DFT results

α-quartz SiO2(0001) with 9.7 geminal silanols per nm², etch step (*O)2Si(OH)2 + HF(g) + H2O(g) → (*O)SiF(OH)2 + *OH + H2O(g) (HF breaking the Si-O back bond, with H2O as the proton's relay), 1.44 nm² cell by RPBE//r²SCAN+rVV10 (remark: not checked against measurements; a better way to the gas may need less) → reaction energy of the product desorption step 0.16 eV